Simulation summary

According to SevenNet-l3i5 (machine-learned potential), Hf2ZrC2N in Cm has a polycrystalline transverse sound velocity of 3.616 km s⁻¹ and an elastic Debye temperature θD of 514.8 K.